Simulation summary

[HSE06 hybrid DFT] cubic BN (F-43m), substitutional C on the B site complexed with substitutional C on the B site: (+/2+) charge transition level above the VBM = 3.93 eV, (+/2+) charge transition level below the CBM = 1.86 eV, (0/+) charge transition level above the VBM = 4.02 eV, (0/+) charge transition level below the CBM = 1.77 eV
[r2SCAN with HSE06 band edges] orthorhombic La3CuO2S3 (Pnma), Cu-on-La antisite defect, 4c site (0.37, 0.25, 0.1) (remark: further charges may be stable): (2−/−) charge transition level above the VBM = 0.23 eV, (2−/−) charge transition level below the CBM = 1.60 eV